Simulation summary

N–O bond cleavage in adsorbed NO on Ir(100), leaving N* and O* by rev-vdW-DF2 → N-O separation at the saddle point for the dissociating bond 1.64 Å, absolute value of the transition-state imaginary frequency, frozen slab 398 cm-1, net Bader charge of the adsorbate at the transition state -1.02 e, zero-point energy correction to the forward activation energy -0.05 eV